DFT results

Q: What does DFT-LDA give for rock-salt vanadium(IV) carbide (under 3 GPa) (remark: without LO-TO splitting)?
A: The top zone-centre optical mode is 595 cm-1.

Q: What does PET-OMAD-S (machine-learned potential) give for Al5Ga3 (C2/m, #12) (remark: doubtful; without LO-TO splitting)?
A: The top zone-centre optical mode is 307 cm-1.

Task: estimate the PBE0@PBE result for a nanosheet of AlN (aluminium nitride).
Answer: E_vac − E_CBM 1.80 eV

Task: estimate the HSE06@PBE result for γ-trigermanium tetranitride (uniaxially strained by +1.5% along [001]).
Answer: calculated Eg (direct) 3.215 eV